Calculated properties

At the r2SCAN ΔSCF on HSE06 geometries level, a Hf atom (bonded to 6 O at 2.01 to 2.23 Å; 2.2 Å from the defect's centre; 4.0 Å into the monoclinic HfO2 from the interface) at an O vacancy (charge 0; 2.5 Å into the monoclinic HfO2 from the interface) in a stack of m-HfO2(001) on a-SiO2 (remark: atoms' shifts narrowly missed their lab check; one small model of the interface; the frozen core made Hf's shifts 21% too large in test molecules) shows a defect-induced shift in the Hf 4f binding energy of the same atom of -0.62 eV.

At the LAK ΔSCF on r2SCAN geometries level, a Hf atom (bonded to 6 O at 1.98 to 2.69 Å and 1 F at 2.13 Å; bonded to the added F; 3.0 Å into the monoclinic HfO2(010) from the electrode's outer plane) at interstitial F (1.9 Å into the monoclinic HfO2(010) from the electrode's outer plane) in a stack of monoclinic HfO2(010) sandwiched between Pt(111) electrodes (remark: atoms' shifts narrowly missed their lab check; one small model of the interface; the frozen core made Hf's shifts 21% too large in test molecules) shows a defect-induced shift in the Hf 4f binding energy of the same atom of 0.14 eV.